DFT results

- diffusion of the interstitial O along the coincidence interface of Al-terminated θ-CuAl2(001) with N-terminated WC-type TaN(0001), matched at 3:15 surface cells, rotated by 15°, TaN strained by 0.1% and -3.7%: PBEsol (remark: the same calculation in r2SCAN missed its lab check; an idealized interface) ΔE_seg (reference: same defect in bulk CuAl2, negative = segregation favored) -0.83 eV